Computed values

Q: What does DFT-HSE06 give for the F-decorated V_N near the interface between Si3N4 and the polar GaN surfaces (in the GaN, 3.9 Å away from interface 1 with Si3N4, gallium face (0001)) (remark: one site in one model; not checked against measurements)?
A: The F binding energy, EF at the valence band top of GaN, reference interstitial F 4.9 Å into GaN, positive when bound is 4.81 eV, the F trapping energy relative to the F interstitial 4.9 Å into GaN (positive = bound), EF at the gap center of GaN is 4.74 eV and the E_bind(F) w.r.t. F_i 4.9 Å into GaN, positive if bound, EF at CBM(GaN) is 2.40 eV.